Calculated properties

[LAK on r2SCAN geometries] amorphous Ga-Zn oxide (Ga:Zn = 2:1), Ga atom (bonded to 4 O; 3.85 Å from the defect) at an O vacancy holding one H (charge -1; as H on metal; the missing O was bonded to 2 Ga and 1 Zn; nearest metals Ga at 1.6 Å, Zn at 1.8 Å, Ga at 3.1 Å, Zn at 3.4 Å and Ga at 3.5 Å) (remark: such values missed their lab check; a learned potential made the glass; metals trap two of the electrons): ⁷¹Ga quadrupole coupling constant (C_Q) = -17.2 MHz
[DFT (r2SCAN)] amorphous ternary oxide containing indium and gallium in a mole ratio of 1 to 5, Ga atom (bonded to 4 O; 3.19 Å from the defect) at an O vacancy holding one H (charge -1; as H on metal; the missing O was bonded to 4 Ga; nearest metals Ga at 1.4 Å, Ga at 1.8 Å, Ga at 2.3 Å, Ga at 2.5 Å and Ga at 3.3 Å) (remark: such values missed their lab check; a learned potential made the glass; it may ionize in a larger cell; metals trap two of the electrons, and in HSE06 such forms are almost never as stable as charge +1): ⁷¹Ga quadrupole coupling constant (C_Q) = 20.7 MHz, η_Q = 0.19
[HSE06 on r2SCAN geometries] amorphous ternary oxide containing gallium and zinc in a mole ratio of 5 to 1, Ga atom (bonded to 5 O at 1.88 to 2.05 Å), non-defective cell, melt-quench realization 7 (remark: such values missed their lab check; a learned potential made the glass): ⁷¹Ga quadrupole coupling constant (C_Q) = 19.5 MHz
[DFT (r2SCAN)] amorphous ternary oxide containing gallium and zinc in a mole ratio of 1 to 1, Ga atom (bonded to 4 O; to 5 O without the defect; 2.33 Å from the defect) at interstitial H (charge +1; as a hydroxyl; nearest metals Ga at 2.3 Å, Ga at 2.3 Å, Zn at 2.4 Å, Ga at 2.7 Å and Zn at 3.0 Å) (remark: such values missed their lab check; a learned potential made the glass; includes a lasting rearrangement of the glass): ⁷¹Ga quadrupole coupling constant (C_Q) = 25.1 MHz, η_Q = 0.67